Simulation summary

Fe11Si (Cmmm) (no spin) was studied in r2SCAN, where its DOS within ~0.4 eV of EF equals 1.539 states/eV per atom and its total energy with respect to the ferromagnetically initialised solution equals 756.4 meV per Fe atom.